Computed values

[DD-RSH-CAM+SOC] CdZn5S4Se2 (space group P3m1), under +2.25% shear between [11-20] and [1-100]: calculated direct band gap = 2.155 eV